Q: What does r2SCAN+SOC give for BaAu2SnS4 [I222]?
A: The CBM effective mass is 0.40 m_0.